Compound & Symmetry & Case & Method & Remark & Hole effective mass mh* harmonically averaged over directions [m0] \\
\hline
Ga2SnGeO7 & Cm & on the lattice of In2SnGeO7 & PBEsol & doubtful & 1.724 \\
calcium scandium tantalum oxide Ca₂ScTaO₆ & No. 225 & - & r2SCAN & doubtful & 1.283 \\